crystal	symmetry	theory	result
Cs2PbF6	P-3m1, No. 164	HSE06 hybrid DFT	calculated band gap 5.80 eV
PON	I212121	optB86b-vdW	magnetization M 0.00 μ_B/atom